Computed values

compound  method  remark  log10 of the crossing frequency in s⁻¹ through a single pore from the gas at 1 bar, 25 °C  log10 of the crossing frequency in s⁻¹ through a single pore from the gas at 1 bar, 400 °C
single NH₃ molecule on freestanding monolayer h-BN with a pore formed by removing one N atom and its three neighbors and replacing the 6 edge atoms with O  transition-state theory on RPBE-D3(0) on r²SCAN+rVV10 geometries  not checked against measurements; rough, by a factor of ten or more; no tunnelling  -17.5  -5.2